First-principles data

Within HSE06 on r2SCAN geometries, an O atom (bonded to 2 Ga and 1 Zn; 3.55 Å from the defect) at interstitial H (charge -1; as H on metal; nearest metals Zn at 1.6 Å, In at 1.9 Å, Zn at 2.9 Å, In at 3.1 Å and Ga at 3.2 Å) in amorphous InGaZnO4 generated with a cooling rate of 270 K/ps (remark: such values missed their lab check; a learned potential made the glass; usually not the lowest form at this charge; the sign means little, as η is near 1) is found to have a quadrupole coupling C_Q of ¹⁷O of -3.91 MHz.